Crystal, Case, Functional, Remark, "Transition-state energy relative to that on the clean surface, both referenced to the gas phase [eV]"
the reaction MoCp(CO)2(NO)* + H* → Mo(CO)2(NO)* + CpH* on Mo(321) precovered with 10.8 H per nm², 1.67 nm² cell, RPBE//rev-vdW-DF2, "the layer rearranges into a higher form than its reference, and a lower one may exist; only an estimate, as no saddle converged; the clean surface's cell may differ in width; the clean surface's value is doubtful; further bonds break past the saddle", 3.33
CH3CH2OH* → CH2CH2OH* + H* on Ru(0001) precovered with 2.9 tmm nm⁻², "1.02 nm² cell, tmm: trimethylenemethane", RPBE//rev-vdW-DF2, it binds differently on the clean surface, 2.02
reaction Ir(EtCp)(chd)* → Ir(chd)* + (EtCp)* on Ir(211) precovered with 1.6 (EtCp) per nm², "1.82 nm² cell, chd: 1,3-cyclohexadiene", rev-vdW-DF2, "this method missed its lab check on clean surfaces' barriers; the barrier may be far too high, as the path may not begin at the reactant's lowest pose; it binds differently on the clean surface", 2.64